Calculated properties

Fr3CsH4O4 [P1] | DFT (LDA) (remark: doubtful: it includes the strain energy of another functional's geometry) | mixing energy relative to FrHO and CsHO in the Cmc21 structure: 1.085 meV per atom